r2SCAN run on Ba3SrSn2RuO10 (P4/nmm, no. 129) finished: shear modulus = 75 GPa, E-modulus = 191 GPa
r2SCAN+rVV10 run on NaPb2BiS4 (P2/m, no. 10), (1 0 -2) face finished: specific surface energy = 0.47 J m⁻²